- BaC₂N₂O₂ (R3̄c), mobile holes (h⁺): r2SCAN + SOC (remark: The holes are so heavy that they may hop rather than move in bands, which the calculation assumes) absolute Seebeck coefficient S(T = 300 K) at doping level N = 1e+18 cm⁻³ 772 μV K⁻¹, absolute Seebeck coefficient S(T = 300 K) at doping level N = 1e+19 cm⁻³ 573 μV K⁻¹, absolute Seebeck coefficient S(T = 300 K) at doping level N = 1e+20 cm⁻³ 374 μV K⁻¹, absolute Seebeck coefficient S(T = 300 K) at doping level N = 1e+21 cm⁻³ 172 μV K⁻¹
- Br₃In (C2/m): r2SCAN+rVV10 F_vib(50 K) 20 meV per atom, F_vib(100 K) 12 meV per atom, F_vib(200 K) -17 meV per atom, F_vib(298 K) -57 meV per atom, F_vib(600 K) -225 meV per atom, F_vib(1000 K) -507 meV per atom
- F₆KRh (R3̄): r2SCAN and HSE06 highest polar longitudinal optical phonon frequency 698 cm^-1
- BaCuLaS₃ (Pnma), at 600 K: r2SCAN+rVV10 cubic-to-harmonic force ratio in percent at classical thermal displacements 28, percent 4-phonon contribution to τ⁻¹ of heat-carrying phonons 17, percentage of lattice thermal conductivity from wave-like tunnelling 22